First-principles data

[r²SCAN on r²SCAN+rVV10 geometries] bare Ir(111), surface Ir atom (bonded to 9 Ir, and to Sn of the adsorbate; 0.1 Å above the adsorbate-free surface's top heavy atom) beside reacted Sn(NMe2)4 (split into C6H18N3Sn (on Ir) and C2H6N (on Ir)), coverage 0.98 per nm² (remark: other products may be lower): ground-state partial charge on Ir from Bader analysis = -0.28 e, Bader charge on Ir in the core-hole state, including the charge of the hole = -0.42 e